Computed values

Q: What does VASP (PBEsol, Makov-Payne) give for vacancy on a fourfold site neighboring Sr in HfO2 for Δμ(O) = −1.9 eV (remark: Fermi level 2 eV below the conduction edge)?
A: The formation energy is 3.45 eV.

Task: estimate the DFT code (r2SCAN, Freysoldt) result for Y2O3 with 4-fold coordinated chlorine next to titanium and silicon for Δμ(O) = −4.2 eV (remark: Fermi level 2 eV below the conduction edge).
Answer: formation energy 1.16 eV

Q: What does VASP (PBEsol, Makov-Payne) give for threefold F beside Ge and La in ZrO2 at Δμ(O) = −3.1 eV (remark: Fermi level 2 eV below the conduction edge)?
A: The formation energy is 1.04 eV.